Calculated properties

- GeSi<sub>2</sub>O<sub>6</sub> (C2), +0.5% (100) biaxial strain: GGA-PBE mean electron mass 0.55 m_e
- cadmium metastannate (C2/m), +1.2% strain applied along the [010] axis: GGA-PBE mean electron mass 0.19 m_e
- Ag<sub>3</sub>CuS<sub>2</sub> (Ibam): GGA-PBEsol mean electron mass 0.24 m_e
- Pb<sub>3</sub>HfZrTiO<sub>9</sub> (P3m1), +2% (0001) biaxial strain: r²SCAN (remark: doubtful) mean electron mass 0.76 m_e
- Mg<sub>2</sub>CdHgTe<sub>4</sub> (Cm), +2% (010) biaxial strain: revPBE+D3(BJ) mean electron mass 0.12 m_e
- Zn<sub>10</sub>SSe<sub>8</sub>Te (Cm): GGA-PBEsol mean electron mass 0.10 m_e
- MgZn<sub>2</sub>O<sub>3</sub> (R3), at p = 10 GPa: GGA-PBEsol mean electron mass 0.24 m_e
- sodium iodide (Fm-3m), +1% (111) biaxial strain: TPSS mean electron mass 0.28 m_e
- wurtzite AlN (P63mc), -4.5% uniaxial strain along [11-20], other dimensions held: revPBE+D3 mean electron mass 0.32 m_e
- LiPN<sub>2</sub> (I-42d), -1% (001) biaxial strain: optB88-vdW mean electron mass 0.45 m_e
- MgCd<sub>5</sub>S<sub>6</sub> (P31m), +2% strain applied along the [0001] axis: GGA-PBEsol mean electron mass 0.15 m_e
- ZrSiC<sub>2</sub> (R3m): r²SCAN mean electron mass 0.52 m_e
- Al2SeS (P-6m2): PBE+D3(BJ) mean electron mass 0.50 m_e
- cubic perovskite lanthanum aluminum oxide, -1% (111) biaxial strain: PBE+D4 mean electron mass 0.55 m_e
- Ba<sub>2</sub>LaAsO<sub>6</sub> (Fm-3m): GGA-PBEsol mean electron mass 0.53 m_e
- titanium orthosilicate (F-43m): AM05 mean electron mass 3.66 m_e